DFT results

r2SCAN ΔSCF on r2SCAN+rVV10 geometries predicts that a surface Al atom (bonded to 3 O, and to Cl of the adsorbate; 0.6 Å above the adsorbate-free surface's top heavy atom; one of 2 alike) beside reacted SiH2Cl2 (split into SiH2 (on O) and 2 × Cl (on Al)) on bare α-Al2O3(0001) (coverage 0.73 per nm²) (remark: its lab check passed, but had no case like this; other products may be lower) has a XPS chemical shift of Al 2p3/2 from the substrate component of -0.23 eV, an initial-state term of ΔEB(Al 2p3/2) relative to the substrate line of -0.48 eV and a final-state relaxation term in BE(Al 2p3/2) − BE(substrate Al 2p3/2) of 0.25 eV.
B2GP-PLYP-D3(BJ)//ωB97X-D3(BJ) predicts that dissociative electron attachment to gas-phase Zr(NH2) giving NH2⁻ and Zr (remark: not checked against measurements; a ground state's spin is unsure; spin-contaminated; an atom's spin-orbit lowering may be too small) has a 0 K thermochemical limit for the reaction of 3.28 eV.